Calculations on the reaction O-AlMe2* + O3 → O-AlMe(CH2-OOOH)* (oxidant's insertion; following O-H* + AlMe3 → O-AlMe2* + CH4; the grafted Al is bonded to one O and one OH of the surface) on α-cristobalite SiO2(101) with 4.9 single silanols per nm² (1.63 nm² cell) with transition-state theory on r2SCAN+rVV10 (remark: not checked against measurements; a lower path may exist; one determinant describes ozone poorly) yield a log10 of the rate of crossing the barrier in s⁻¹ (from the gas at 1 Torr, per free site, 100 °C) of 0.9, a log10 of the rate of crossing the barrier in s⁻¹ (from the gas at 1 Torr, per free site, 200 °C) of 1.1, a log10 of the rate of crossing the barrier in s⁻¹ (from the gas at 1 Torr, per free site, 300 °C) of 1.3, a log10 of the rate of crossing the barrier in s⁻¹ (from the gas at 1 Torr, per free site, 400 °C) of 1.5, a log10 of the rate constant of crossing the barrier in s⁻¹ (from the adsorbed state, 100 °C) of 5.6 and a log10 of the rate constant of crossing the barrier in s⁻¹ (from the adsorbed state, 200 °C) of 6.9. Calculations on the reaction SiH3CH3(g) → SiH2CH3* + H* (dissociative adsorption) at the two atoms of one dimer (bare Si and bare Si) on 2×1-reconstructed clean Si(001) surface at +3.0% biaxial in-plane strain (2.51 nm² supercell) with transition-state theory on rev-vdW-DF2//r2SCAN+rVV10 (remark: r2SCAN+rVV10 missed its lab check on barriers) yield a log10 of the rate of crossing the barrier in s⁻¹ (from the gas at 1 Torr, per free site, 400 °C) of 3.2, a log10 of the rate of crossing the barrier in s⁻¹ (from the gas at 1 Torr, per free site, 600 °C) of 2.9, a log10 of the rate of crossing the barrier in s⁻¹ (from the gas at 1 Torr, per free site, 800 °C) of 2.8, a log10 of the rate of crossing the barrier in s⁻¹ (from the gas at 1 Torr, per free site, 1000 °C) of 2.8, a log10 of the rate constant of crossing the barrier in s⁻¹ (from the adsorbed state, 400 °C) of 10.1 and a log10 of the rate constant of crossing the barrier in s⁻¹ (from the adsorbed state, 600 °C) of 10.6. Calculations on the reaction SiH3Cl(g) → SiH2Cl* + H* (dissociative adsorption) at neighbouring atoms of two dimers in one row (bare Ge and bare Ge) on clean Si(001)-2×1 (2.36 nm² cell) with transition-state theory on r2SCAN+rVV10 (remark: this method missed its lab check on barriers; a state with two lone dangling bonds may have a lower, spin-polarized form) yield a log10 of the rate of crossing the barrier in s⁻¹ (from the gas at 1 Torr, per free site, 400 °C) of 0.8, a log10 of the rate of crossing the barrier in s⁻¹ (from the gas at 1 Torr, per free site, 600 °C) of 1.1, a log10 of the rate of crossing the barrier in s⁻¹ (from the gas at 1 Torr, per free site, 800 °C) of 1.3, a log10 of the rate of crossing the barrier in s⁻¹ (from the gas at 1 Torr, per free site, 1000 °C) of 1.4, a log10 of the rate constant of crossing the barrier in s⁻¹ (from the adsorbed state, 400 °C) of 8.5 and a log10 of the rate constant of crossing the barrier in s⁻¹ (from the adsorbed state, 600 °C) of 9.2. With transition-state theory on HSE06-D3(BJ)//r2SCAN+rVV10 with a ωB97M-V cluster correction, we obtain for the reaction Si2H6(g) → SiH3* + SiH3* (dissociative adsorption) at the two atoms of one dimer (bare Ge and bare Ge) on otherwise chlorine-covered germanium (001)-(2×1) surface (2.56 nm² supercell) (remark: r2SCAN+rVV10 missed its lab check on barriers; the saddle may be that of another motion) a log10 of the rate of crossing the barrier in s⁻¹ (from the gas at 1 Torr, per free site, 500 °C) of 4.4, a log10 of the rate constant of crossing the barrier in s⁻¹ (from the adsorbed state, 300 °C) of 8.2, a log10 of the rate constant of crossing the barrier in s⁻¹ (from the adsorbed state, 400 °C) of 8.9 and a log10 of the rate constant of crossing the barrier in s⁻¹ (from the adsorbed state, 500 °C) of 9.4.